Computed values

At the PET-OMat-S (machine-learned potential) level, Co2PdFe2 in C2/m shows a bulk modulus of 175 GPa.

At the MACE-MPA-0 (machine-learned potential) level, ZrV3N4 in Cmmm shows a bulk modulus of 241 GPa.

At the EAM (force field) level, Mg2ZrCu in I4/mmm shows a bulk modulus of 82 GPa.

At the SevenNet-l3i5 (machine-learned potential) level, Mn4Fe2PbGa in P-4m2 (remark: not the ground state; doubtful: it relaxed to a cell whose proportions differ from the given one's by over 8%) shows a bulk modulus of 95 GPa.

According to r2SCAN+D3(BJ), HfZrSeS5 in Pm has a bulk modulus of 42 GPa.

According to BEEF-vdW, LaGa2Si2 in P-3m1 has a bulk modulus of 66 GPa.

According to PET-OMat-S (machine-learned potential), La3Hg3Sb4 in I-43d has a bulk modulus of 56 GPa.

According to DFT-r2SCAN, MoCo7 in P-6m2 (remark: doubtful) has a bulk modulus of 206 GPa.